Simulation summary

With PBE, we obtain for the (110) surface of MnCoB4 (space group Pmm2) (9.4 Å film) (remark: doubtful: it includes the strain energy of another functional's geometry) a surface energy of 2.33 J m-2.

Calculations on the (100) surface of orthorhombic ZnGeN2 (space group Pna21) (5.4 Å film) with PBEsol yield a surface energy of 1.63 J m-2.

With PET-OMat-S+D3(BJ) (machine-learned potential), we obtain for the (100) surface of ZnO (space group P42/mnm) (8.3 Å film) a surface energy of 0.82 J m-2.

With SevenNet-0 (machine-learned potential), we obtain for the wurtzite GaSb (11-20) surface (8.5 Å film) a surface energy of 0.32 J m-2.

With r2SCAN, we obtain for the B32 LiZn (111) surface (7.0 Å film) (remark: doubtful: it includes the strain energy of another functional's geometry) a surface energy of 0.76 J m-2.

Calculations on the trigonal Cu2 Ga1 In1 O4 (11-20) surface (space group #164) (4.7 Å film) with PBEsol yield a surface energy of 0.95 J m-2.

With PBE, we obtain for the rhombohedral As2 In5 P1 Sb2 (11-20) surface (space group #160) (4.5 Å film) a surface energy of 0.31 J m-2.

Calculations on the hexagonal Au1 Zn1 (10-10) surface (space group #194) (10.2 Å film) with rev-vdW-DF2 (remark: doubtful: it includes the strain energy of another functional's geometry) yield a surface energy of 0.79 J m-2.